When AgCl$_6$CsKSb (F$\bar{4}$3m, #216) is calculated with PW91 (remark: doubtful: it includes the strain energy of another functional's geometry), the alloy formation enthalpy from the Fm$\bar{3}$m parent compounds Cs$_2$AgSbCl$_6$ and K$_2$AgSbCl$_6$ is 0.889 meV/atom.